{"formula": "TaCl5 adsorbed on bare Al(111)", "case": "coverage 0.91 per nm², intact", "xc": "r²SCAN+rVV10", "Δφ upon adsorption [eV]": 1.24}